Simulation summary

Q: What does r²SCAN give for CeIr₃Si₂ (P6/mmm, #191)?
A: The energy of formation is -0.99 eV/atom.

Task: estimate the r²SCAN result for Hf₆IrAs₂ (P6̄2m, #189).
Answer: energy of formation -0.84 eV/atom

Task: estimate the r2SCAN+rVV10 result for MgHgSe₂ (P4̄m2, #115).
Answer: energy of formation -0.83 eV/atom

Q: What does r2SCAN+rVV10 give for CuTc₂O₈ (P1̄, #2)?
A: The energy of formation is -1.34 eV/atom.

Q: What does r2SCAN+rVV10 give for C5H2AgN5 (Pna21)?
A: The energy of formation is 0.18 eV/atom.

Q: What does r²SCAN give for Mg5Pt4Ga (P4/mmm)?
A: The energy of formation is -0.75 eV/atom.

Task: estimate the r²SCAN result for ZrTi₅ (Cmmm, #65).
Answer: energy of formation 0.10 eV/atom

Q: What does r2SCAN+rVV10 give for BaZnSn₂F₈ (P1̄, #2)?
A: The energy of formation is -2.89 eV/atom.